Calculated properties

[PBEsol on HSE06 geometries] monoclinic hafnium oxide, complex of a barium substitutional on hafnium and a vacancy on the oxygen sublattice, q = -1, S = 1/2, 3-fold coordinated O site with a mean Hf–O distance of 2.08 Å, approximate C1 symmetry: net spin on all the Ba atoms = 0.16 electrons, net spin on all the Hf atoms = 0.53 electrons, net spin on all the O atoms = 0.31 electrons